DFT results

With RPBE//rev-vdW-DF2, we obtain for the reaction Ru(dmbd)(CO)3* → Ru(CO)3* + dmbd* on Ru(0001) precovered with 7.5 H per nm² (1.59 nm² cell, dmbd: 2,3-dimethylbutadiene) (remark: the clean surface's value is doubtful; DFT didn't follow the whole path) an energy of the transition state less that on the clean surface, both relative to the gas of 0.52 eV.
With rev-vdW-DF2, we obtain for SiCl2CH3* on Si-terminated Mo3Si(110) a net Bader charge on the adsorbate of -0.36 e, a work function change on adsorption (one adsorbate per 1.35 nm²) of 0.20 eV and a highest harmonic wavenumber of the adsorbate of 3031 cm-1.
With harmonic transition-state theory on RPBE//rev-vdW-DF2, we obtain for the dissociation step Mo(HI)N(ad) → MoN(ad) + HI(ad) on β-Mo2N(001) with mixed Mo/N termination a log10 of the forward rate constant in s⁻¹ (200 °C) of 8.1, a log10 of the forward rate constant in s⁻¹ (300 °C) of 8.9, a log10 of the forward rate constant in s⁻¹ (400 °C) of 9.5 and a log10 of the backward rate constant in s⁻¹ (300 °C, per site at unit coverages) of 12.1.
Calculations on ruthenium diffusing by the vacancy mechanism in hexagonal molybdenum monocarbide (No. 187) (Mo-site substitutional–vacancy pair, vacancy also on the Mo site) with r2SCAN (remark: this method missed its lab check) yield an activation energy of diffusion at a fixed vacancy concentration of 3.04 eV.
With PBEsol, we obtain for the perovskite phase of CaTiO3 (film with 0% equibiaxial strain in the (110) plane, P-1 symmetry, axes apc ≤ bpc, monodomain, cell fully clamped, 0 K) (remark: the same calculation in r2SCAN+rVV10 missed its lab check; r2SCAN+rVV10 overestimates undoped CaTiO3's permittivity) a permittivity between fields of ±1 MV/cm (normal to the film) of 223, a polarization induced by 1 MV/cm (normal to the film) of 19.65 μC/cm² and an energy density stored at 1 MV/cm (normal to the film) of 6.36 J/cm³.
Calculations on an In atom (bonded to 5 O; 3.63 Å from the defect) at an O vacancy holding two H (charge 0; as two H on metals; the missing O was bonded to 1 In and 2 Ga; nearest metals Ga at 1.9 Å, Ga at 2.0 Å, In at 2.2 Å, In at 3.5 Å and Ga at 3.7 Å) in amorphous In-Ga oxide (In:Ga = 1:1) with LAK on r2SCAN geometries (remark: such values missed their lab check, which had only other elements; a learned potential made the glass) yield a quadrupole coupling C_Q of ¹¹⁵In of -182 MHz.
Calculations on gaseous GeMeBr3 (name: tribromo(methyl)germane) with B2GP-PLYP-D3(BJ)//ωB97X-D3(BJ) (remark: not checked against measurements) yield a vertical ionization energy of 10.35 eV, an adiabatic ionization energy of 9.89 eV, a vertical electron affinity of 0.29 eV, an adiabatic electron affinity of 1.53 eV and an anion vertical detachment energy of 2.95 eV.
Calculations on an isolated pair of neutral K and Ag atoms (lowest electronic state found, spin-unrestricted) with scalar-relativistic r2SCAN yield an expectation value of S² (0.6 Å apart) of 2.00, an expectation value of S² (0.7 Å apart) of 0.00, an expectation value of S² (0.8 Å apart) of 0.00, an expectation value of S² (0.9 Å apart) of 0.00, an expectation value of S² (1 Å apart) of 0.00 and an expectation value of S² (1.1 Å apart) of 0.00.
Calculations on the reaction Hf-O + H2O → Hf-OH + H-O of one molecule with one Hf-O bond in glassy HfSiO4 (at a representative 1.98 Å Hf–O bond, with the attacked Hf coordinated by 6 O, and the leaving O by 1 Si and 1 Hf at 134° to that bond) with r2SCAN on r2SCAN+rVV10 geometries (remark: barely checked against measurements; a learned potential made the glass; other bonds change too; probably about 0.2 eV too low, to judge by coupled cluster on molecules; the search is unsure in glasses with a metal; includes the molecule's move from another atom, where it may react more easily; the attacked bond doesn't fully break) yield an activation barrier (from the molecule's lowest state beside the bond) of 1.70 eV.
Calculations on migration of the oxygen interstitial in wurtzite gallium nitride (path: the lowest for long-range travel within one plane, charge 0) with r2SCAN (remark: a rival form or path lies close; not checked against measurements) yield a migration volume (positive if pressure raises the barrier) of -0.2 Å³, a slope of the migration barrier with tensile biaxial strain in the (001) plane of -135 meV/%, a slope of the migration barrier with tensile strain under uniaxial stress along [100] (minimum over orientations) of -59 meV/% and a slope of the migration barrier with tensile strain under uniaxial stress along [100] (maximum over orientations) of -18 meV/%.
With PBEsol, we obtain for the isolated Ru adatom on Ag(111) at an A step (square microfacet) (remark: the adatom is metastable, as it's lower once it enters or rearranges the surface) an energy at the step's foot relative to the terrace of -1.031 eV.
With DD-PBE0 on HSE06 geometries, we obtain for silver at an interstitial site (Ag_i) in quartz (silica) (No. 154) (charge +2, spin 1/2, about C2 symmetry, nucleus: O with 2 Si at 1.69 Å and 1 Ag at 2.06 Å, 2.06 Å from the atom with the most spin, mean of 2 alike) an isotropic ¹⁷O hyperfine coupling a of -49.3 MHz, an axial ¹⁷O hyperfine coupling b (A∥ = a + 2b) of -22.0 MHz, a quadrupole coupling eQVzz/h of ¹⁷O of 6.15 MHz and a net spin on the atom (in its Voronoi cell) of 0.120 electrons.
Calculations on a free-standing (101) film of 8 cation layers cut from polar orthorhombic (Pca21) ZrO2 (polar axis c, with 1 × (O replaced by N on the positive face and O replaced by F on the negative face) per 37 Å² cell) with one-shot HSE06 on r2SCAN+rVV10 orbitals and geometries (remark: this method missed its lab check; the k-mesh can miss a band edge) yield an ionisation energy (from the bulk band edge, polarization's positive face) of 7.23 eV and an ionisation energy (from the bulk band edge, polarization's negative face) of 8.15 eV.
With r2SCAN, we obtain for dual cation-doped m-ZrO2 (P21/c) with Y on 6.25% and Ce on 3.12% of cation sites and charge-compensating vacancies on 1.56% of O sites (0 GPa, Zr29Y2CeO63 quasirandom supercell, single configuration) (remark: not checked against measurements) an energy relative to the polar Pca21 phase of -30.5 meV per formula unit.
Calculations on carbon incorporated on the hafnium sublattice (C_Hf) in monoclinic HZO (No. 4) (alloy with ordered site occupancies) with DD-RSH-CAM (remark: the carriers may be the host's own; a charge may not be stable) yield a highest stable charge of 4 e.
With rev-vdW-DF2, we obtain for the reaction RhO(EtCp)* → RhO* + (EtCp)* on Rh(211) (remark: this method missed its lab check; a bond is so stretched that an adsorbate may be little more than its pieces; the saddle has no imaginary mode on a rigid slab; the barrier may be far too high, as the path may not begin at the reactant's lowest pose) an activation barrier from the adsorbed reactant of 0.31 eV.